Calculated properties

cobalt monosilicide [P2_13], self-supporting film (orientation (110), thickness 1.86 nm), 36 atomic planes, top and bottom surfaces Si-terminated, each truncated 0.58 Å outside the adjacent Co/Si plane, at 300 K with current in the [001] direction, site-projected within atomic spheres by DFT (r2SCAN) (remark: magnetic here, unlike the bulk, perhaps spuriously; functionals differ widely on its moments) → layer-resolved ballistic conductance fraction (layer 13 from the top, Si plane) 0.2 %, ballistic conductance projected onto layer 14 from the top (Co + Si), normalized to the total 3.7 %, layer-resolved ballistic conductance fraction (layer 15 from the top, Co plane) 2.4 %, layer-resolved ballistic conductance fraction (layer 16 from the top, Co plane) 2.3 %, ballistic conductance projected onto layer 17 from the top (Co + Si), normalized to the total 3.1 %, layer-resolved ballistic conductance fraction (layer 18 from the top, Si plane) 0.1 %
nickel monosilicide [Pnma], self-supporting film (orientation (001), thickness 1.11 nm), atomic layers: 16, termination: Si on Ni (both surfaces), as-cut outer layer spacing: 0.59 Å, adsorbate: Cl (ordered, top surface, 5.9 atoms/nm²), temperature: 300 K, current direction: [010], projection: atomic spheres by DFT (r2SCAN) → layer-resolved ballistic conductance fraction (layer 6 from the top, Ni plane) 8.7 %, layer-resolved ballistic conductance fraction (layer 7 from the top, Ni plane) 8.8 %, layer-resolved ballistic conductance fraction (layer 8 from the top, Si plane) 2.2 %, layer-resolved ballistic conductance fraction (layer 9 from the top, Si plane) 2.0 %, layer-resolved ballistic conductance fraction (layer 10 from the top, Ni plane) 9.4 %, layer-resolved ballistic conductance fraction (layer 11 from the top, Ni plane) 9.0 %
CuAl2 [I4/mcm], free-standing 4.8 nm thick (110) film, 45 atomic layers, both faces Al-terminated and cut 1.35 Å above the next Al layer, 300 K, current along [001], by projection on atomic spheres by DFT (r2SCAN) → layer-resolved ballistic conductance fraction (layer 1 from the top, Al plane) 2.1 %, layer-resolved ballistic conductance fraction (layer 2 from the top, Al plane) 0.9 %, layer-resolved ballistic conductance fraction (layer 3 from the top, Cu plane) 4.9 %, layer-resolved ballistic conductance fraction (layer 4 from the top, Al plane) 0.9 %, layer-resolved ballistic conductance fraction (layer 5 from the top, Al plane) 2.0 %, layer-resolved ballistic conductance fraction (layer 6 from the top, Al plane) 1.0 %
Al3Os2 [I4/mmm], freestanding NW (wire axis ∥ [100], D = 0.75 nm), 10-atom Al6Os4 repeat unit, axial transport at 300 K, atomic-sphere projection by DFT (r2SCAN) (remark: magnetic here, unlike the bulk, perhaps spuriously; functionals differ widely on its moments; another spin state competes; another spin state is nearly tied, and may conduct very differently) → relative contribution of under-coordinated atoms to the ballistic conductance 99.0 %
TaAs [I41md], free-standing 2.34 nm thick (001) film, 16 atomic layers, unlike faces with the top one Ta-terminated, 300 K, current along the less conductive in-plane <100> axis, by projection on atomic spheres by DFT (r2SCAN) (remark: a lower magnetic state may have been missed; the relaxation wasn't fully converged; magnetic here, unlike the bulk, perhaps spuriously) → layer-resolved ballistic conductance fraction (layer 7 from the top, Ta plane) 6.3 %, layer-resolved ballistic conductance fraction (layer 8 from the top, As plane) 0.9 %, layer-resolved ballistic conductance fraction (layer 9 from the top, Ta plane) 5.5 %, layer-resolved ballistic conductance fraction (layer 10 from the top, As plane) 1.2 %, layer-resolved ballistic conductance fraction (layer 11 from the top, Ta plane) 6.8 %, layer-resolved ballistic conductance fraction (layer 12 from the top, As plane) 1.2 %
tantalum disilicide [P6_222], self-supporting film (orientation (10-11), thickness 0.43 nm), 11 atomic planes thick, silicon outermost on each side, initially 0.67 Å from the silicon plane beneath, conduction along [1-210] at 300 K, decomposed by atomic-sphere weights by DFT (r2SCAN) (remark: magnetic here, unlike the bulk, perhaps spuriously; functionals differ widely on its moments; very sensitive to the Fermi level) → layer-resolved ballistic conductance fraction (layer 7 from the top, Ta plane) 23.1 %, layer-resolved ballistic conductance fraction (layer 8 from the top, Si plane) 3.2 %, layer-resolved ballistic conductance fraction (layer 9 from the top, Si plane) 3.6 %, layer-resolved ballistic conductance fraction (layer 10 from the top, Si plane) 5.2 %, layer-resolved ballistic conductance fraction (layer 11 from the top, Si plane) 3.5 %
iridium [Fm-3m], self-supporting film (orientation (111), thickness 3.11 nm), 14 atomic planes, ordered array of 7.8 N adatoms per nm² on the upper surface, at 300 K, current flow in the [10-1] direction, resolved by projecting onto atom-centered spheres by DFT (r2SCAN) (remark: the adsorbed layer is unstable against desorbing as molecules) → ballistic conductance projected onto layer 12 from the top, normalized to the total 6.5 %, ballistic conductance projected onto layer 13 from the top, normalized to the total 7.8 %, ballistic conductance projected onto layer 14 from the top, normalized to the total 9.3 %
HfSi2 [Cmcm], free-standing 0.73 nm thick (001) film, 4 atomic layers, 300 K, current along [100], by projection on atomic spheres by DFT (r2SCAN) → ballistic conductance projected onto layer 1 from the top (Hf + Si), normalized to the total 27.7 %, ballistic conductance projected onto layer 2 from the top (Hf + Si), normalized to the total 22.3 %
molybdenum phosphide [P-6m2], self-supporting film (orientation (0001), thickness 3.02 nm), 19 atomic layers thick, Mo-terminated top and bottom, top side covered with 5.5 ordered F adatoms per nm², current in the [11-20] direction at 300 K, site-projected within atomic spheres by DFT (r2SCAN) → relative contribution of adsorbed fluorine to the ballistic conductance 0.6 %, layer-resolved ballistic conductance fraction (layer 1 from the top, Mo plane) 16.5 %, layer-resolved ballistic conductance fraction (layer 2 from the top, P plane) 0.4 %, layer-resolved ballistic conductance fraction (layer 3 from the top, Mo plane) 10.2 %, layer-resolved ballistic conductance fraction (layer 4 from the top, P plane) 0.4 %, layer-resolved ballistic conductance fraction (layer 5 from the top, Mo plane) 8.7 %
scandium trialuminide [Pm-3m], self-supporting film (orientation (110), thickness 1.3 nm), 9 atomic layers thick, Al-terminated top and bottom, top side covered with 4.2 ordered F adatoms per nm², current in the [001] direction at 300 K, site-projected within atomic spheres by DFT (r2SCAN) → ballistic conductance projected onto layer 6 from the top (Al + Sc), normalized to the total 18.7 %, layer-resolved ballistic conductance fraction (layer 7 from the top, Al plane) 4.6 %, ballistic conductance projected onto layer 8 from the top (Al + Sc), normalized to the total 20.8 %, layer-resolved ballistic conductance fraction (layer 9 from the top, Al plane) 7.7 %
titanium trialuminide [I4/mmm], self-supporting film (orientation (001), thickness 3.21 nm), tI8 D0₂₂ lattice, 15 layers thick, both surfaces Al-terminated, at 300 K, conduction along [010], decomposed within atom-centred spheres by DFT (r2SCAN) → layer-resolved ballistic conductance fraction (layer 1 from the top, Al plane) 1.3 %, ballistic conductance projected onto layer 2 from the top (Al + Ti), normalized to the total 10.8 %, layer-resolved ballistic conductance fraction (layer 3 from the top, Al plane) 0.9 %, ballistic conductance projected onto layer 4 from the top (Al + Ti), normalized to the total 13.0 %, layer-resolved ballistic conductance fraction (layer 5 from the top, Al plane) 1.4 %, ballistic conductance projected onto layer 6 from the top (Al + Ti), normalized to the total 13.7 %
purple plague [Fm-3m], self-supporting film (orientation (100), thickness 1.7 nm), 11 atomic layers, Al-terminated on both sides, T = 300 K, transport along [011], projected onto atomic spheres by DFT (r2SCAN) → layer-resolved ballistic conductance fraction (layer 1 from the top, Al plane) 11.2 %, layer-resolved ballistic conductance fraction (layer 2 from the top, Au plane) 10.8 %, layer-resolved ballistic conductance fraction (layer 3 from the top, Al plane) 6.6 %, layer-resolved ballistic conductance fraction (layer 4 from the top, Au plane) 10.4 %, layer-resolved ballistic conductance fraction (layer 5 from the top, Al plane) 5.9 %, layer-resolved ballistic conductance fraction (layer 6 from the top, Au plane) 10.2 %
zirconium disilicide [Cmcm], self-supporting film (orientation (110), thickness 1.19 nm), 20 atomic planes thick, silicon outermost on each side, initially 0.37 Å from the silicon plane beneath, conduction along [001] at 300 K, decomposed by atomic-sphere weights by DFT (r2SCAN) → layer-resolved ballistic conductance fraction (layer 1 from the top, Si plane) 7.2 %, layer-resolved ballistic conductance fraction (layer 2 from the top, Si plane) 4.2 %, layer-resolved ballistic conductance fraction (layer 3 from the top, Si plane) 5.9 %, layer-resolved ballistic conductance fraction (layer 4 from the top, Zr plane) 8.6 %, layer-resolved ballistic conductance fraction (layer 5 from the top, Zr plane) 10.0 %, layer-resolved ballistic conductance fraction (layer 6 from the top, Si plane) 2.3 %
niobium disilicide [P6_222], freestanding NW (wire axis ∥ [0001], D = 0.87 nm), 27-atom Nb9Si18 repeat unit, axial transport at 300 K, atomic-sphere projection by DFT (r2SCAN) (remark: partly reconstructed from the ideal cut; magnetic here, unlike the bulk, perhaps spuriously; functionals differ widely on its moments; another spin state competes; another spin state is nearly tied, and may conduct very differently; very sensitive to the Fermi level) → relative contribution of under-coordinated atoms to the ballistic conductance 88.0 %
rhenium [P6_3/mmc], freestanding NW (wire axis ∥ [2-1-10], D = 1.25 nm), 23 atoms per unit cell, T = 300 K, transport along the wire axis, projected onto atomic spheres by DFT (r2SCAN) → relative contribution of under-coordinated atoms to the ballistic conductance 70.0 %
titanium disilicide [Cmcm], freestanding NW (wire axis ∥ [001], D = 0.78 nm), 12-atom Ti4Si8 repeat unit, axial transport at 300 K, atomic-sphere projection by DFT (r2SCAN) (remark: magnetic here, unlike the bulk, perhaps spuriously) → relative contribution of under-coordinated atoms to the ballistic conductance 84.0 %
molybdenum disilicide [I4/mmm], self-supporting film (orientation (101), thickness 1.19 nm), atomic layers: 12, termination: Si on Mo (both surfaces), as-cut outer layer spacing: 0.99 Å, adsorbate: H (ordered, top surface, 7.4 atoms/nm²), temperature: 300 K, current direction: [010], projection: atomic spheres by DFT (r2SCAN) → layer-resolved ballistic conductance fraction (layer 6 from the top, Si plane) 0.7 %, layer-resolved ballistic conductance fraction (layer 7 from the top, Si plane) 0.9 %, layer-resolved ballistic conductance fraction (layer 8 from the top, Mo plane) 18.9 %, layer-resolved ballistic conductance fraction (layer 9 from the top, Si plane) 1.8 %, layer-resolved ballistic conductance fraction (layer 10 from the top, Si plane) 1.8 %, layer-resolved ballistic conductance fraction (layer 11 from the top, Mo plane) 40.8 %
IrAl3 [P6_3/mmc], self-supporting film (orientation (11-20), thickness 1.07 nm), 5 atomic layers thick, [1-100] transport at 300 K, states projected onto atom-centered spheres by DFT (r2SCAN) → ballistic conductance projected onto layer 1 from the top (Al + Ir), normalized to the total 25.9 %, ballistic conductance projected onto layer 2 from the top (Al + Ir), normalized to the total 16.2 %, ballistic conductance projected onto layer 3 from the top (Al + Ir), normalized to the total 15.8 %
ditantalum silicide [I4/mcm], self-supporting film (orientation (110), thickness 0.73 nm), 7 atomic layers thick, Ta surface and Si subsurface layers 0.75 Å apart on each side before relaxation, [1-1-1] transport at 300 K, resolved by projection onto atom-centered spheres by DFT (r2SCAN) → layer-resolved ballistic conductance fraction (layer 1 from the top, Ta plane) 22.3 %, layer-resolved ballistic conductance fraction (layer 2 from the top, Si plane) 3.8 %, layer-resolved ballistic conductance fraction (layer 3 from the top, Ta plane) 11.4 %, layer-resolved ballistic conductance fraction (layer 4 from the top, Ta plane) 25.0 %
AlCu3 [Pmmn], self-supporting film (orientation (001), thickness 0.89 nm), with the a axis shorter than b, 8 atomic layers, both faces Al/Cu-terminated and cut 0.77 Å above the next Cu layer, 300 K, current along [100], by projection on atomic spheres by DFT (r2SCAN) → ballistic conductance projected onto layer 1 from the top (Al + Cu), normalized to the total 10.0 %, layer-resolved ballistic conductance fraction (layer 2 from the top, Cu plane) 15.9 %, layer-resolved ballistic conductance fraction (layer 3 from the top, Cu plane) 14.2 %, ballistic conductance projected onto layer 4 from the top (Al + Cu), normalized to the total 9.8 %
niobium phosphide [I4_1md], self-supporting film (orientation (112), thickness 0.66 nm), thickness: 6 atomic layers, non-equivalent faces, top termination: Nb, top-side adsorbate: Cl (ordered, 3.4 atoms/nm²), T = 300 K, J ∥ [1-10], projection: atomic spheres by DFT (r2SCAN) (remark: magnetic here, unlike the bulk, perhaps spuriously; functionals differ widely on its moments) → layer-resolved ballistic conductance fraction (layer 6 from the top, P plane) 3.0 %
niobium arsenide [I4_1md], self-supporting film (orientation (001), thickness 2.95 nm), 20-atomic-layer film with inequivalent surfaces, ordered O overlayer (8.3 atoms nm⁻²) on the Nb-terminated top side, at 300 K, current parallel to the less conductive in-plane <100> axis, atomic-sphere projection by DFT (r2SCAN) → layer-resolved ballistic conductance fraction (layer 12 from the top, As plane) 0.4 %, layer-resolved ballistic conductance fraction (layer 13 from the top, Nb plane) 4.3 %, layer-resolved ballistic conductance fraction (layer 14 from the top, As plane) 0.9 %, layer-resolved ballistic conductance fraction (layer 15 from the top, Nb plane) 6.1 %, layer-resolved ballistic conductance fraction (layer 16 from the top, As plane) 1.1 %, layer-resolved ballistic conductance fraction (layer 17 from the top, Nb plane) 7.1 %